DFT results

r²SCAN+rVV10 predicts that GeH4 adsorbed on amorphous Al2O3 (F: 7.2 nm⁻²) (not dissociated, surface concentration 0.90E14 cm-2) (remark: one small patch, and a learned potential made the glass; the surface is metastable, as it has a lower form) has a shortest bond from adsorbate H to surface Al of 1.98 Å and a largest change in Ge-H bond length on adsorption of 0.045 Å. rev-vdW-DF2 predicts that H* on N-precovered, Al/Sc-terminated Al3Sc(111) (14.6 N/nm²) (periodic surface cell of 1.16 square nanometres) (remark: the surface itself rearranges; the layer rearranges into a lower form than its reference; may include a further rebuilding of the surface) has a shortest bond from adsorbate H to surface Al of 1.80 Å. r²SCAN+rVV10 predicts that H2/AlN(10-10), clean surface (not dissociated, surface concentration 1.08E14 cm-2) (remark: at best metastable, as a reacted form is lower in r2SCAN+rVV10) has a shortest bond from adsorbate H to surface Al of 2.06 Å and a largest change in H-H bond length on adsorption of 0.033 Å.